r2SCAN gives In2Co3O8 (#12) a ΔHf of -1.48 eV atom⁻¹. r2SCAN gives a neutral vacancy on the O sublattice (3-fold site) in TaBiO4 (#30) (supercell of 24 atoms) a maximum host-atom displacement of 0.427 Å.